First-principles data

Within DD-PBE0 on HSE06 geometries, Al(i) in wurtzite aluminium nitride in P63mc (charge 0, spin 1/2, about Cs symmetry, nucleus: Al with 3 N at 1.89 to 1.94 Å and 1 Al at 2.30 Å, with the most spin) is found to have a quadrupole coupling eQVzz/h of ²⁷Al of -7.45 MHz and a net spin on the atom (in its Voronoi cell) of 0.175 electrons.

N(i) in corundum (aluminum(III) oxide) (charge +2, spin 1/2, about C1 symmetry, nucleus: Al with 6 O at 1.84 to 2.03 Å, 2.6 Å from the atom with the most spin) was studied in DD-PBE0 on HSE06 geometries (remark: a lower, rearranged state exists), where its quadrupole coupling eQVzz/h of ²⁷Al equals 5.03 MHz and its net spin on the atom (in its Voronoi cell) equals 0.005 electrons.

A nearest-neighbor O(i)–Al(Zn) pair in indium gallium zinc oxide (InGaZnO4) in P2/m (Ga and Zn ordered in rows, charge 0, spin 1/2, about C1 symmetry, nucleus: Al with 5 O at 1.79 to 1.87 Å, part of the defect, 1.79 Å from the atom with the most spin) was studied in PBEsol on HSE06 geometries (remark: this charge is never the stable one), where its quadrupole coupling eQVzz/h of ²⁷Al equals 9.40 MHz and its net spin on the atom (in its Voronoi cell) equals -0.005 electrons.